Calculated properties

With HSE, we obtain for chromium replacing aluminum in α-alumina in R-3c, no. 167 (charge +1, spin 1, about C1 symmetry, nucleus: Al with 6 O at 1.83 to 2.01 Å, 2.83 Å from the atom with the most spin, mean of 2 alike) (remark: the isotropic part lacks core polarization) a ²⁷Al Fermi contact coupling A<sub>iso</sub> of 4.54 MHz and a ²⁷Al anisotropic hyperfine constant b (A∥ = a + 2b) of 0.99 MHz.
Calculations on a single germanium vacancy near the boundary between SiO<sub>2</sub> and (001) Si<sub>0.5</sub>Ge<sub>0.5</sub> pseudomorphically strained to silicon (6.4 Å from interface 1 on the Si<sub>0.5</sub>Ge<sub>0.5</sub> side, at a site with 2 Ge and 2 Si nearest neighbours) with HISS (remark: one site in one model; shallow levels aren't counted; a nearby site is lower; a lower state of another sort isn't counted) yield a charge state with minimum formation energy at the Si<sub>0.5</sub>Ge<sub>0.5</sub> VBM of 0.00 e and a stable charge state for the Fermi level at the Si<sub>0.5</sub>Ge<sub>0.5</sub> conduction band minimum of -2 e.
With r²SCAN+rVV10, we obtain for a surface O atom (bonded to 2 Hf, and to Zr of the adsorbate; 0.2 Å below the adsorbate-free surface's top heavy atom) beside intact adsorbed ZrCl4 on fluorinated monoclinic HfO2(001), with 7.6 bridging F per nm² (coverage 0.95 per nm²) (remark: one of several forms of this termination; the surface is metastable, as it has a lower form) a r(O-Hf) of 2.05 angstrom and an oxygen–zirconium bond distance to the adsorbate of 2.08 angstrom.
Calculations on the reaction Ru(acac)2(CO)2(g) + 2 BH3(g) → Ru(s) + 2 BH2OC(CH3)(CHC(CH3)(O))(g) + 1/3 CHCCHCO(g) + 2/3 HCHO(g) + 1/2 O2(g) (acac: acetylacetonate) with optB88-vdW//rev-vdW-DF2 (remark: this method missed its lab check, putting depositions too far uphill) yield a reaction energy (electronic) of -0.13 eV, a ΔG<sub>rxn</sub> (200 °C, each gas at 1 bar) of -0.39 eV, a ΔG<sub>rxn</sub> (300 °C, each gas at 1 bar) of -0.47 eV and a ΔG<sub>rxn</sub> (400 °C, each gas at 1 bar) of -0.54 eV.
Calculations on Co (cobalt) in P6<sub>3</sub>/mmc, no. 194 (under equibiaxial tensile strain in the (0001) plane, relaxed along the normal) with r²SCAN yield a mean in-plane true stress σ<sub>∥</sub> (biaxial ε = 13%) of 21.3 GPa and a mean in-plane true stress σ<sub>∥</sub> (biaxial ε = 14%) of 20.3 GPa.
With LC-ωPBE-D3(BJ)/SMD//B3LYP-D4, we obtain for the aqueous oxidation of the Ge-Si bond of GeH2(SiH3)-SiH3 (a cluster model of SiGe) by H2O2 (4 further explicit waters, etchant at 1 mol/L, multistep oxidation) (remark: this method missed its lab check) a ΔG(separated reactants → reactant complex) at 25 °C of 26.6 kJ/mol, a ΔG of the pre-cleavage intermediate measured from the separated reactants at 25 °C of 105.4 kJ/mol, a Gibbs energy of the second transition state relative to the separated reactants (Ge-O forms, Ge-Si breaks, O-O breaks and H transfer, 25 °C) of 134.1 kJ/mol and a G<sub>rel</sub> of the product complex (25 °C, reference: infinitely separated reactants) of -392.0 kJ/mol.
Calculations on a Ga atom (with a share of the trapped electrons; neighbours O at 1.86, 1.88 and 1.91 Å; nearest metal Ga at 2.38 Å; 1.92 Å from the defect) at an O vacancy holding one H (charge -1; as H on metal; the missing O was bonded to 3 Ga; nearest metals Ga at 1.4 Å, Ga at 1.9 Å, Ga at 2.0 Å, Ga at 3.2 Å and Ga at 3.5 Å) in amorphous InGaO_x (In/Ga = 1/5) with r²SCAN ΔSCF (remark: not checked against measurements; a learned potential made the glass; metals trap two of the electrons, and in HSE06 such forms are almost never as stable as charge +1; without the cell's charged background, about 0.2 eV higher per unit of positive charge) yield a Ga 2p XPS binding energy shift vs. the mean over Ga atoms in the defect-free film of -0.86 eV.
With HISS, we obtain for zirconium replacing gallium in zinc-blende gallium arsenide (total magnetization (μB): 0 for q = +1, 1 for q = 0) (remark: such values missed their lab check) an E<sub>rel</sub> (q = +1, from the q = 0 geometry) of 0.10 eV, a HR factor, q = +1, starting at the q = 0 geometry of 4.9, an effective phonon energy ħΩ in charge state +1, along the +1/0 configuration coordinate of 20 meV, an E<sub>rel</sub> (q = 0, from the q = +1 geometry) of 0.10 eV, a HR factor, q = 0, starting at the q = +1 geometry of 4.8 and an effective phonon energy ħΩ in charge state 0, along the +1/0 configuration coordinate of 20 meV.
Calculations on the reaction Ti(cyclo[CCHCHCHCH])* → Ti* + cyclo[CCHCHCHCH]* on Al-terminated γ-TiAl(110) precovered with 15.3 Al per nm² (1.37 nm² surface supercell) with harmonic transition-state theory on RPBE//rev-vdW-DF2 (remark: the barrier may be far too high, as the path may not begin at the reactant's lowest pose; only an estimate, as no saddle converged) yield a log10 of the backward rate constant in site⁻¹ s⁻¹ at 300 °C and unit coverages of 11.3.
Calculations on O<sub>2</sub> adsorbed at the bare (100) facet of TaC (coverage 0.78 per nm², reacted: split into 2 × O (on Ta), 1 O-O bond opened) with r²SCAN+rVV10 (remark: this method missed its lab check; other products may be lower) yield an energy of reactive adsorption from the gas phase, negative for exothermic adsorption of -6.40 eV.
Calculations on the Si–Si bond-breaking reaction of HF<sub>2</sub>⁻ with SiH<sub>3</sub>-SiH<sub>3</sub>, a cluster model for silicon, in water (microsolvated by 6 additional H2O, c(etchant) = 1 mol/L, direct path without an adduct) with ωB97M-V/C-PCM//B3LYP-D4 (remark: this method missed its lab check; the change with temperature is unreliable) yield a log₁₀(k<sub>TST</sub>/s⁻¹) per bond (80 °C, [etchant] = 1 M) of -4.1.
Calculations on cobalt replacing lanthanum in hexagonal lanthanum oxide (total spin moment of 3 μB in the -1 charge state and 2 μB in the -2 charge state, with a metastable structure in the -1 charge state) with DD-r²SCAN (remark: it has rearranged away from the named sites; one vibration describes it poorly; from an extrapolated curve; such values missed their lab check) yield a HR factor, q = -2, starting at the q = -1 geometry of 84.
Calculations on AlH<sub>2</sub>(N(CH<sub>3</sub>)<sub>2</sub>) on NiAl(100), Al termination with detailed balance with unit sticking on r²SCAN+rVV10//rev-vdW-DF2 (remark: the same calculation in rev-vdW-DF2 missed its lab check on binding energies) yield a log₁₀ of the desorption rate coefficient in s⁻¹ at 200 °C of -17.2, a log₁₀ of the desorption rate coefficient in s⁻¹ at 300 °C of -10.9 and a log₁₀ of the desorption rate coefficient in s⁻¹ at 400 °C of -6.6.
Calculations on MoTe<sub>2</sub> (2H polytype, P63/mmc) containing 5.4×10²⁰ Sn atoms per cm³ on 4.17% of its Mo lattice sites (bulk layered material, ordered neutral dopants, lattice constants fixed at pristine r2SCAN+rVV10 values, SOC neglected) with TASK on r²SCAN+rVV10 geometries (remark: not checked against measurements) yield a ΔE<sub>CBM</sub> (doped minus undoped, host cores aligned) of 0.025 eV, a Bloch character retained by the conduction band edge of 65 %, an atom-projected weight of Sn at the conduction band edge E<sub>C</sub> of 0.9 % and an exchange splitting of the conduction band minimum (minority minus majority spin) of 0.109 eV.
Calculations on the reaction N-H* + SiHMe(OEt)2 → N-SiHMe(OEt)* + EtOH (first ligand exchange) on β-phase Si<sub>3</sub>N<sub>4</sub>(0001) at coverages of 6.0 NH<sub>2</sub> nm⁻² and 6.0 NH nm⁻² (1.50 nm² surface cell) with HSE06-D3(BJ)//r²SCAN+rVV10 with a CCSD(T) cluster correction (remark: not checked against measurements) yield an adsorption energy E<sub>ads</sub> of the reactant (negative = exothermic) of -0.73 eV, a final-state energy with the by-product desorbed, referenced to the isolated reactants of -0.03 eV, a pre-desorption reaction energy E<sub>rxn</sub> (vs. separated reactants) of -0.17 eV and a gaseous product desorption energy of 0.14 eV.
With PBEsol on HSE06 geometries, we obtain for Be on Ga's site next to a vacancy of N in wurtzite GaN in P63mc (charge +1, spin 1/2, about C3v symmetry, nucleus: Ga with 3 N at 1.90 to 1.91 Å, with the most spin, mean of 3 alike) (remark: this charge is never the stable one; the isotropic part lacks core polarization) a gallium-69 contact hyperfine constant of 185 MHz and a ⁶⁹Ga anisotropic hyperfine parameter b (A∥ = a + 2b) of 33.4 MHz.